Computed values

NbTiO$_4$ in Cm by r2SCAN -> heat of formation -3.0 eV/atom
MgPbO$_2$ in P4mm, neutral Mg monovacancy (site 1 of 3), 24 atoms per supercell by rev-vdW-DF2 (remark: doubtful) -> maximum change in position of a host atom 1.402 Å
zincblende zinc selenide(110) surface in F-43m, slab thickness = 10.1 Å by PET-OMat-S (machine-learned potential) -> surface energy per unit area 0.3 J m-2; vs expt.: surface energy 0.6 J/m² ((110) face, fracture energy, fracture experiments)
Pb$_3$SnI$_8$ in P2/m, free-standing 2D crystal, 1-layer by PBE0@PBE (remark: doubtful: the step to a band edge, which was taken from another method's bands, may not hold here) -> ionization potential (IP) 6.8 eV